Relaxed structures from a DFT study of these cases:
- H2 adsorbed on hydroxylated monoclinic ZrO2(-111), with 4.5 bridging OH per nm², carrying the product of O-H* + MoO2Br2 → O-MoO2Br* + HBr
- the reaction MoO2Br* + H2 → MoHO2* + HBr on hydroxylated monoclinic ZrO2(-111), with 4.5 bridging OH per nm², carrying the product of O-H* + MoO2Br2 → O-MoO2Br* + HBr
- the reaction MoO2Br* + H2 → (MoO2Br·H2)* (with its H-H bond parted) on hydroxylated monoclinic ZrO2(-111), with 4.5 bridging OH per nm², carrying the product of O-H* + MoO2Br2 → O-MoO2Br* + HBr
- the reaction MoO2Br* + H2 → MoHOBr(OH)* on hydroxylated monoclinic ZrO2(-111), with 4.5 bridging OH per nm², carrying the product of O-H* + MoO2Br2 → O-MoO2Br* + HBr

They can include metastable forms and reference structures, such as a clean host or a free molecule. Learned potentials proposed many of the starting structures, and made any amorphous part.

A slab (BrH13MoO80Zr36), relaxed in r2SCAN+rVV10 with the first 45 atoms held:
131
Lattice="11.9703 0 0 -4.9808 11.1149 0 0 0 30" pbc="T T F"
H 0.136 2.003 6.001
H 6.455 5.707 6.001
H 0.808 9.414 6
H 7.439 2.711 6.131
H 1.79 6.416 6.131
H -3.862 10.115 6.135
O -0.314 2.757 6.399
O 6.005 6.461 6.4
O 0.357 10.167 6.4
O 7.946 3.331 6.665
O 2.297 7.037 6.664
O -3.355 10.739 6.665
O 10.665 0.424 7.316
O 5.014 4.129 7.315
O -0.636 7.834 7.316
O 4.149 0.677 7.63
O 8.146 0.699 7.563
Zr 9.684 2.355 7.648
O -1.501 4.382 7.631
O 2.496 4.404 7.561
Zr 4.033 6.059 7.648
O -3.155 8.109 7.562
O 4.819 8.087 7.63
Zr -1.617 9.764 7.648
Zr 3.741 2.632 8.046
Zr -1.91 6.337 8.046
Zr 4.411 10.042 8.046
Zr 6.226 0.108 8.101
Zr 0.575 3.813 8.1
Zr 6.894 7.518 8.101
O 1.751 2.014 8.175
O 8.07 5.719 8.178
O 2.42 9.424 8.178
Zr 0.501 0.4 8.405
Zr 6.821 4.106 8.405
Zr 1.17 7.811 8.405
O 5.89 2.14 8.743
O 0.24 5.845 8.743
O 6.559 9.55 8.743
O -0.659 2.231 9.026
O 5.661 5.936 9.027
O 0.01 9.641 9.027
O 8.57 3.07 9.241
O 2.919 6.775 9.241
O -2.731 10.48 9.241
O 3.796 3.007 9.981
O -1.86 6.703 9.992
O 4.474 10.426 9.991
O 6.69 0.194 10.319
O 1.023 3.903 10.311
O 7.353 7.596 10.328
O 0.238 0.314 10.546
O 6.571 4.02 10.545
O 0.909 7.724 10.544
Zr 5.555 2.027 10.835
Zr -0.092 5.741 10.844
Zr 6.224 9.446 10.87
O 4.249 0.466 11.026
O -1.408 4.169 11.043
O 4.919 7.873 11.025
Zr -0.275 2.334 11.166
Zr 6.039 6.041 11.173
Zr 0.389 9.748 11.172
Zr 8.625 3.557 11.277
Zr 2.969 7.264 11.256
Zr -2.682 10.959 11.254
O 9.743 1.733 11.449
O 4.085 5.44 11.394
O -1.566 9.129 11.401
Zr 8.451 0.136 11.589
Zr 2.774 3.875 11.568
Zr -2.879 7.564 11.591
O 1.791 1.874 11.853
O 8.096 5.562 11.913
O 2.454 9.286 11.88
O 7.294 1.987 12.106
O 1.646 5.703 12.104
O -3.995 9.403 12.109
O 4.564 2.95 12.413
O -1.107 6.598 12.448
O 5.214 10.29 12.471
O -0.205 2.829 13.19
O 6.078 6.484 13.211
O 0.421 10.174 13.189
O 3.328 7.349 13.385
O -2.305 11.066 13.389
O 8.934 3.652 13.494
O 8.126 0.044 13.697
O 2.448 3.753 13.659
O -3.219 7.457 13.693
Zr 1.547 1.763 14
Zr 2.176 9.18 14.02
Zr 7.822 5.477 14.065
O 0.238 0.181 14.208
Zr 7.645 2.027 14.252
Zr 2.141 5.798 14.314
O 0.935 7.585 14.299
Zr -3.564 9.497 14.318
Zr 4.557 3.254 14.365
Zr -1.069 6.994 14.385
O 6.593 3.842 14.478
Zr 5.271 10.662 14.483
O 5.705 1.429 14.578
Zr -1.215 3.663 14.776
O 0.192 5.221 14.825
O 4.172 5.224 14.777
Zr 4.958 7.247 14.799
O -1.482 8.928 14.812
O 6.485 8.907 14.82
Zr -0.7 10.95 14.791
O 9.733 1.669 14.891
O 3.297 1.781 15.135
O -2.337 5.476 15.123
O 3.981 9.139 15.086
O 0.503 2.567 15.669
O 1.09 10.029 15.732
O 6.69 6.311 15.768
O 3.02 6.84 16.031
O -2.718 10.551 16.011
H 1.603 10.681 16.231
H 1.784 0.163 16.424
O 7.741 1.519 16.433
H 7.188 6.833 16.404
H 2.578 7.594 16.438
H 0.898 2.918 16.47
O 10.332 0.11 16.739
O 10.15 3.192 16.845
Mo 9.418 1.582 17.01
H 4.738 0.932 17.371
H 4.457 0.277 17.593
Br 9.095 1.492 19.421
